Zn₃RuCdCa in R3m
functional: PET-OMAD-S (machine-learned potential)
remark: doubtful: the cell and its end members may not have kept one structure
alloy formation enthalpy from the R3̄m parent compounds Ca₂RuZn₃ and Cd₂RuZn₃: -77.15 meV/atom